DFT results

When CuAlZrS₄ [No. 74] is calculated with r2SCAN, the energy above hull is 46 meV/atom, the cohesive energy is 4.85 eV/atom and the density is 3.86 g/cm³.
We ran r2SCAN on ZrTi₂Ni₂Pd₂As₄ [No. 6] and found that its electrons per atom (filled shells, Pd 4d) is 9.2, its band centre from the Fermi level (filled shells, Pd 4d) is -3.73 eV, its electrons per atom (filled shells, As 4s) is 1.6, its band centre from the Fermi level (filled shells, As 4s) is -12.15 eV, its electrons per atom (filled shells, As 4p) is 3.8 and its band centre from the Fermi level (filled shells, As 4p) is -4.31 eV.